gas-phase ligand exchange between ScCl₃ and SiH(CH₃)₃ to form ScHCl₂ and SiCl(CH₃)₃ / ωB97X-D3(BJ) / reacting Sc-Cl bond length in reactant 1: 2.27 Å / BO_Mayer(Sc–Cl) of the reacting bond in reactant 1: 1.09 / Hirshfeld stockholder charge of the first reactant's scandium atom: 0.70 e / internuclear distance of the reacting Si–H bond in the second reactant: 1.49 Å / Mayer bond order of the second reactant's reacting silicon–hydrogen bond: 0.94 / Hirshfeld charge of the silicon atom in the second reactant: 0.36 e
the gas-phase ligand exchange ScBr3 + SiH2Cl2 → ScBr2Cl + SiH2BrCl / ωB97X-D3(BJ) / newly formed Sc–Cl bond distance in product 1: 2.26 Å / Mayer bond index for the Sc-Cl bond formed in the first product: 1.11 / q_Sc (Hirshfeld, product 1): 0.63 e / r_Si–Br (new bond in product 2): 2.20 Å / Mayer bond order of the new Si-Br bond in the second product: 1.18 / q_Hirshfeld(Si) in product 2: 0.33 e
the reactant complex of the gas-phase silylation ScCl3 + SiH4 → Sc(SiH3)Cl2 + HCl, singlet / ωB97X-D3(BJ) / distance between the Sc and Cl atoms whose bond is broken in the reaction: 2.27 Å / MBO(Sc–Cl) for the bond broken during the reaction: 1.09 / distance between the H and Si atoms whose bond is broken in the reaction: 1.52 Å / MBO(H–Si) for the bond broken during the reaction: 0.72 / Sc-Si internuclear distance for the bond formed in going from reactants to products: 3.12 Å / MBO of the Sc–Si bond that forms in the reaction: 0.20